gaseous silanol (SiH3(OH)), O atom (bonded to H and Si), gas phase, single molecule by CCSD(T) with a fixed core hole on r2SCAN+rVV10 geometries -> O 1s XPS peak shift in binding energy, referenced to O with 2 bonded H neighbours in H₂O vapour -0.87 eV
vapor-phase conversion of SnCl₄ to Sn((CH₃)₃CNH)Cl₃ by protonolysis with (CH₃)₃CNH₂ (byproduct HCl) by ωB97X-D3(BJ) -> new Sn–N bond length in the first product 1.98 angstrom, Sn-N Mayer BO (bond formed, product 1) 1.02, Hirshfeld charge q(Sn) in the first product 0.57 e, length of the newly formed H–Cl bond in the second product 1.28 angstrom, Mayer bond order of the new H-Cl bond in the second product 0.99
Ni(CH2CHCH2)Cp adsorbed on Ni/Si-terminated NiSi(111) precovered with 7.8 Ni per nm², in-plane cell area 1.16 nm² by r2SCAN+rVV10//rev-vdW-DF2 (remark: the same calculation in rev-vdW-DF2 missed its lab check on clean surfaces) -> formation energy from gas-phase (allyl)(cyclopentadienyl)nickel -4.28 eV
a-In–Ga–Zn–O with cation ratio In:Ga:Zn = 1:1:4, O atom (neighbours Ga at 1.85 Å (which has 4 O), Zn at 1.97 Å (3 O), In at 2.10 Å (5 O); 2.73 Å from the defect) at an O vacancy holding one H (charge +1; as H on metal; the missing O was bonded to 1 In and 2 Zn; nearest metals Zn at 1.7 Å, Zn at 1.7 Å, Zn at 2.8 Å, In at 3.0 Å and In at 3.3 Å) by DFT-r2SCAN (remark: not checked against measurements; a learned potential made the glass; includes a lasting rearrangement of the glass; without the cell's charged background, about 0.2 eV higher per unit of positive charge; with the core hole its sign may differ) -> O 1s XPS binding energy shift (initial-state approximation) referenced to the mean of all O sites in the defect-free film -0.48 eV, initial-state O 1s core-level shift (CLS) from the same atom's binding energy in the pristine structure -0.74 eV
N₂O* → N₂* + O* on acac-precovered Rh(111) (1.9 acac/nm²), 1.57 nm² cell, acac: acetylacetonate by RPBE//rev-vdW-DF2 -> E_TS − E(separately adsorbed products) 2.63 eV, TS energy vs. gas-phase reactant 0.52 eV
cubic Y2O3 (space group Ia-3), F on O's site next to a vacancy of O, charge 0, spin 1/2, about C1 symmetry, nucleus: O with 4 Y at 2.21 to 2.29 Å, 4.4 Å from the atom with the most spin by DFT-HSE06 -> isotropic part of the ¹⁷O hyperfine tensor -9.91 MHz, anisotropic part b of the ¹⁷O hyperfine interaction (A∥ = a_iso + 2b) -2.75 MHz, net spin within the atom's Voronoi cell 0.052 electrons, N_s↑ − N_s↓ in the atom's PAW sphere 0.001 electrons, site-projected net spin of p character (PAW sphere) 0.011 electrons
amorphous indium-gallium oxide (1:1 In:Ga), O atom (bonded to 3 In and 1 Ga; 3.52 Å from the defect) at an O vacancy holding one H (charge +1; as H on metal; the missing O was bonded to 3 In and 1 Ga; nearest metals Ga at 1.9 Å, In at 2.3 Å, In at 2.6 Å, In at 2.7 Å and Ga at 3.6 Å) by DFT-r2SCAN (remark: not checked against measurements; a learned potential made the glass; without the cell's charged background, about 0.2 eV higher per unit of positive charge; with the core hole its sign may differ) -> O 1s XPS binding energy shift (initial-state approximation) referenced to the mean of all O sites in the defect-free film 0.79 eV, initial-state O 1s core-level shift (CLS) from the same atom's binding energy in the pristine structure 0.15 eV
loss of one H atom from adsorbed SiH₂N(CH₃)₂ to the Si/Ti-terminated Ti₅Si₃(0001) surface, leaving SiHN(CH₃)₂* and H* by rev-vdW-DF2 (remark: not checked against measurements; the program warned about an electronic state) -> reaction energy with each species adsorbed separately -0.75 eV
TiO2 (space group I41/amd), anatase structure, in tension along [110], other stresses relaxed by RPBE (remark: past the first instability in r2SCAN) -> tensile Cauchy stress σ at a strain of 7.5% 11.9 GPa, tensile Cauchy stress σ at a strain of 10% 15.7 GPa, tensile Cauchy stress σ at a strain of 12.5% 19.3 GPa, tensile Cauchy stress σ at a strain of 15% 22.6 GPa, tensile Cauchy stress σ at a strain of 17.5% 25.6 GPa, tensile Cauchy stress σ at a strain of 20% 28.4 GPa
clean p(2×2)-reconstructed Si(100) surface with asymmetric dimers, band of the antisymmetric Si-C stretch of CH3 bonded to Si (mixed with the rock of CH3 bonded to Si; 2 modes per cell) at the reacting site after the step SiMe3(NMe2) → SiMe3* + NMe2*, in-plane cell area of 1.2 nm² by rev-vdW-DF2 (remark: not checked against measurements; the product may have lower forms) -> IR intensity per cell with the field normal to the surface 0.4 km/mol
cassiterite (SnO₂), In–Sb defect pair (InSn–SbSn), charge +1, spin 1/2, about Cs symmetry, nucleus: In with 6 O at 2.10 to 2.28 Å, part of the defect, 2.28 Å from the atom with the most spin by DD-PBE0 on HSE06 geometries (remark: the isotropic part lacks core polarization) -> ¹¹⁵In isotropic hyperfine constant -45.2 MHz, axial hyperfine parameter b for indium-115 (with A∥ = a + 2b) -1.78 MHz
hexagonal La2O3 (space group P-3m1), Fe on La's site, net spin 6 μB at charge +1 and 5 μB at charge 0 by HISS (remark: the host itself traps this carrier about as well; this method missed its lab check) -> (+/0) defect level above the top of the valence band 1.25 eV, donor ionization energy (+/0) 4.65 eV
a-In–Ga–Zn–O with cation ratio In:Ga:Zn = 2:1:3, In atom (bonded to 6 O; 2.31 Å from the defect) at an O vacancy with one H 3.7 Å away (charge +1; as H on metal; the missing O was bonded to 3 In and 2 Zn; the metals nearest to the vacant site are Zn at 2.2 Å, In at 2.2 Å, In at 2.3 Å, In at 2.5 Å and Zn at 2.5 Å) by DFT-r2SCAN (remark: such values missed their lab check, which had only other elements; a learned potential made the glass) -> quadrupole coupling constant C_Q of ¹¹⁵In -129 MHz, EFG tensor asymmetry 0.40
HfZrO4 (space group P-1), Be on Hf's site, an ordered alloy by r2SCAN with HSE06 band edges (remark: the host's gap may be too narrow; the carriers probably lie mostly on the host's atoms) -> (2+/+) defect level above the top of the valence band 1.00 eV, (2+/+) defect level below the bottom of the conduction band 4.37 eV
wurtzite AlN with Ti on 8.33% of the cation sites and C on 8.33% of the anion sites, stress-free, one Al₄₄Ti₄C₄N₄₄ SQS, most favourable unconstrained ferroelectric reversal path identified in a cell of 48 f.u. by r2SCAN+rVV10 -> volume per cation site at the transition state 21.57 Å3, c/a (TS) 1.593, theoretical E_gap (at the transition state) 2.82 eV
Fe at the Σ19 (116)[1-10] STGB in bcc Mo, area per solute atom of 0.61 nm² by RPBE (remark: the same calculation in r2SCAN missed its lab check) -> minimum segregation energy over all sites, relative to a substitutional site in bulk Mo (negative if bound) -1.11 eV
a-In–Ga–Zn–O with cation ratio In:Ga:Zn = 4:1:1, In atom (bonded to 5 O; 3.33 Å from the defect) at an O vacancy (charge 0; the missing O was bonded to 2 In and 1 Ga; nearest metals Ga at 1.6 Å, In at 1.8 Å, In at 2.5 Å, In at 3.3 Å and In at 3.5 Å) by HSE06 on r2SCAN geometries (remark: such values missed their lab check, which had only other elements; a learned potential made the glass) -> quadrupole coupling constant C_Q of ¹¹⁵In -252 MHz
reaction Al(N(CH3)2)2(acac)* → Al(N(CH3)2)2* + acac* on Al-terminated Ni2Al3(10-11), acac: acetylacetonate by harmonic transition-state theory on rev-vdW-DF2 (remark: this method missed its lab check on barriers; the saddle has no imaginary mode on a rigid slab) -> log10(k_f/s⁻¹) at 200 °C 3.7, log10(k_f/s⁻¹) at 300 °C 5.4, log10(k_f/s⁻¹) at 400 °C 6.6, log10 k_b (s⁻¹ per site, unit coverages) at 300 °C 6.2, log10 of the reaction probability per incident gas molecule at 300 °C 0.0
isolated manganese adatom on the (110) surface of copper subjected to 3% tensile biaxial strain by r2SCAN+rVV10 (remark: the adatom is metastable, as it's lower once it enters or rearranges the surface) -> nearest-neighbour distance to Cu at the preferred adsorption site 2.44 angstrom, adsorption height at the most stable site, measured from the clean surface's topmost atom 1.26 angstrom, q_Bader at the most stable adsorption site 0.59 e, absolute value of the Hirshfeld-projected spin moment on the adatom, most stable site 4.67 μ_B
bare GaN (10-10) substrate, C atom (bonded to 3 H and N; one of 2 alike) of intact adsorbed HNMe2, adsorbed at an areal density of 1.01/nm² by PBEsol ΔSCF on r2SCAN+rVV10 geometries (remark: not checked against measurements) -> C 1s binding energy shift with respect to C bonded to 3 H and N in gas-phase dimethylamine -0.01 eV
Si:Hf₀.₇₅Zr₀.₂₅O₂ in the antipolar Pbca phase, 6.25 cation% Si, fully relaxed Hf₂₃Zr₇Si₂O₆₄ supercell, one special quasi-random structure by DFT-PBEsol (remark: not checked against measurements) -> minimum pseudocubic lattice parameter 4.983 angstrom, length of the middle pseudocubic axis 5.048 angstrom, pseudocubic long-axis length 5.185 angstrom
monoclinic ZrO₂ (space group P2₁/c, No. 14), C–Hf defect pair (CO–HfZr), charge +1, spin 1/2, on the O site with 3 Zr at a mean 2.09 Å, about C1 symmetry, nucleus: O with 2 Zr at 2.06 to 2.11 Å and 1 Hf at 2.08 Å, 2.77 Å from the atom with the most spin by r2SCAN on HSE06 geometries (remark: in a test radical the isotropic part was over 25% off the all-electron value) -> isotropic part of the ¹⁷O hyperfine tensor -12.4 MHz, anisotropic part b of the ¹⁷O hyperfine interaction (A∥ = a_iso + 2b) -4.20 MHz
InGaZnO₄ (space group P2/m, No. 10), N–vacancy defect pair (NO–VZn), cation-ordered structure, O site coordinated by 2 Ga + 2 Zn (mean distance 1.99 Å), total magnetic moment 2 μB for q = +1 and 1 μB for q = 0 by DFT-HSE06 (remark: one charge is never the lowest (negative U); from an extrapolated curve; such values missed their lab check) -> lattice relaxation energy in charge state 0, starting from the relaxed structure of charge state +1 1.42 eV, HR factor, q = 0, starting at the q = +1 geometry 37
gas-phase ligand-exchange reaction Hf(CH₃)₂Cl₂ + Al(CH₃)₃ → Hf(CH₃)₃Cl + Al(CH₃)₂Cl by ωB97X-D3(BJ) -> new Hf–C bond length in the first product 2.20 angstrom, Hf-C Mayer BO (bond formed, product 1) 1.03, Hirshfeld charge q(Hf) in the first product 0.76 e, length of the newly formed Al–Cl bond in the second product 2.11 angstrom, Mayer bond order of the new Al-Cl bond in the second product 1.14, Hirshfeld atomic charge of Al in the second reaction product 0.58 e